Crystal	Space group	System	Theory	r_min(C–Mg), charge state q = -2 [Å]	off-center displacement of C (charge state -2) [Å]
ordered Mg0.75Cd0.25Te	No. 215	carbon substitutional on cadmium, alloy with an ordered atomic arrangement	DD-RSH-CAM	2.19	2.23